cubic Zn4SeS3 [P-43m], Au_i, atomically ordered alloy by r2SCAN → distance from the Au atom to its nearest neighbour, S (charge +1) 2.29 Å, distance from the Au atom to its nearest neighbour, Zn (charge -1) 2.41 Å
1T-HfS2, Au_i by DD-RSH-CAM → distance from the Au atom to its nearest neighbour, S (charge +3) 2.42 Å, distance from the Au atom to its nearest neighbour, S (charge +2) 2.51 Å, distance from the Au atom to its nearest neighbour, S (charge +1) 2.61 Å